Mg2TiPt3 (P4/mmm) was studied in DFT (r2SCAN), where its bulk modulus equals 150 GPa.

Within DFT (r2SCAN), Ta4NiB4H (Immm) is found to have a bulk modulus of 286 GPa.

MgMoAl4 (F-43m) was studied in DFT (r2SCAN), where its bulk modulus equals 119 GPa.

Within DFT (r2SCAN), La3Pd3Bi4 (I-43d) is found to have a bulk modulus of 71 GPa.

Within DFT-PBE, LuPd2Zn (Fm-3m) is found to have a bulk modulus of 110 GPa.

LaFe2Al2B (P4/mmm) was studied in DFT-PBE, where its bulk modulus equals 122 GPa.

Within DFT (r2SCAN), NiTi5N3 (P4/mmm) is found to have a bulk modulus of 208 GPa.

CoNiH2 (P4/mmm) (no spin) was studied in DFT (r2SCAN), where its bulk modulus equals 236 GPa.

Within DFT (r2SCAN), LiBe5 (F-43m) is found to have a bulk modulus of 95 GPa.

LaRe2Si2C (P4/mmm) (no spin) was studied in DFT (r2SCAN), where its bulk modulus equals 199 GPa.

Within DFT (r2SCAN), Re2Al (I4/mmm) is found to have a bulk modulus of 275 GPa.

ZrNiSi (Pnma) was studied in DFT (r2SCAN), where its bulk modulus equals 173 GPa.

Co2NiSi6 (P-3m1) was studied in DFT-PBE, where its bulk modulus equals 171 GPa.

Ni2O3 (R-3c) was studied in DFT-PBE, where its bulk modulus equals 215 GPa.

TlSbSe2 (P-1) was studied in r2SCAN+rVV10, where its bulk modulus equals 26 GPa.

Within r2SCAN+rVV10, Sr2GeSe4 (Ama2) is found to have a bulk modulus of 34 GPa.

RhPt4Ga3 (Pbam) was studied in DFT-PBE, where its bulk modulus equals 189 GPa.

Within DFT (r2SCAN), PaUTi (P63/mmc) is found to have a bulk modulus of 98 GPa.

Within DFT (r2SCAN), IrAu2Zn3 (Amm2) is found to have a bulk modulus of 150 GPa.

Within DFT (r2SCAN), BaC6 (P63/mmc) is found to have a bulk modulus of 145 GPa.

Within DFT-PBE, CrMnB4 (P-6m2) is found to have a bulk modulus of 274 GPa.

AgSrLuTe3 (Cmcm) was studied in r2SCAN+rVV10, where its bulk modulus equals 43 GPa.

Within DFT (r2SCAN), Cr3GaC (Pm-3m) is found to have a bulk modulus of 143 GPa.

Within r2SCAN+rVV10, TlNiCl3 (P6_3/mmc) is found to have a bulk modulus of 30 GPa.